free-standing (111) slab of monoclinic (P21/c) HfO₂ with 5 cation layers, with 3 NH3 taken up on each face per 49 Å² cell
functional: r2SCAN+rVV10
remark: not checked against measurements; sensitive to the arrangement of H; the k-mesh can miss a band edge
energy from the valence band maximum to the vacuum level (average of both surfaces): 4.46 eV
average electron affinity (EA) of the top and bottom surfaces: 0.66 eV
theoretical band gap E_g (counting any surface states): 3.81 eV